Computed values

NpS₂ (space group P4/nmm); PBEsol+SOC; density of states within about 0.4 eV of the Fermi level 1.702 states/eV per atom; largest spin moment on one atom 3.104 μB; largest orbital moment on one atom, in size 2.696 μB
Nb4AlC2P (space group P-6m2), Ge substituting for Al, 1 in 4; GGA-PBEsol; density of states within about 0.4 eV of the Fermi level 0.382 states/eV per atom
SrMg₂ScAu₄ (space group R3̄m); mBEEF; density of states within about 0.4 eV of the Fermi level 0.518 states/eV per atom
MgCdTe₂ (space group C2/m), neutral antisite Mg on the Cd sublattice (Mg_Cd), 48 atoms per supercell; r²SCAN (remark: doubtful: the average over energy may be far from the value at the Fermi level itself, and can even change the other way); density of states within about 0.4 eV of the Fermi level 0.229 states/eV per atom
Y₂AgSn (space group P4/mmm); optB88-vdW; density of states within about 0.4 eV of the Fermi level 0.801 states/eV per atom
NbS (space group P3m1), Nb-site Mo (Mo_Nb), 1 of 18 replaced; rev-vdW-DF2; density of states within about 0.4 eV of the Fermi level 0.603 states/eV per atom
MgSn₂ (space group R32), Mg-site Mn (Mn_Mg), 1 of 8 replaced; GGA-PBEsol (remark: doubtful); density of states within about 0.4 eV of the Fermi level 0.478 states/eV per atom
CoCu (space group P3m1), Co-site Fe (Fe_Co) (site 5 of 7), dopant: Fe, 14.3%; GGA-PBEsol; density of states within about 0.4 eV of the Fermi level 0.807 states/eV per atom; spin polarisation near the Fermi level -49.70 %; net spin moment of the cell 11.88 μB; largest spin moment on one atom 2.256 μB
Sc2ZrCoCu2Al3 (space group Amm2); HSE; density of states within about 0.4 eV of the Fermi level 0.589 states/eV per atom
Zr₂TiO₄ (space group Fmmm); LDA; density of states within about 0.4 eV of the Fermi level 0.352 states/eV per atom
Ni5Pt3Pd6Al2 (space group C2); r²SCAN (remark: doubtful); density of states within about 0.4 eV of the Fermi level 0.774 states/eV per atom; energy of mixing from Pt4Pd3Al and Ni4Pd3Al in the I4/mmm structure -29.86 meV/atom
Ti₆O (space group C2/m), O-site P (P_O), 1 of 4 replaced; BLYP; density of states within about 0.4 eV of the Fermi level 0.978 states/eV per atom
CaGa₂Sn (space group Pnma); r²SCAN; density of states within about 0.4 eV of the Fermi level 0.241 states/eV per atom
NpAl2 (space group Fd-3m), Sr substituting for Np, 25% Sr; MGGAC; density of states within about 0.4 eV of the Fermi level 0.468 states/eV per atom; spin polarisation near the Fermi level 9.16 %; net spin moment of the cell 12.99 μB; largest spin moment on one atom 4.020 μB
ZrTi₂N₃ (space group P3̄m1), N-site O (O_N) (site 4 of 4), 1 of 24 replaced; GGA-PBEsol; density of states within about 0.4 eV of the Fermi level 0.374 states/eV per atom
Zr₂PdAu (space group P4/mmm); r²SCAN; density of states within about 0.4 eV of the Fermi level 0.964 states/eV per atom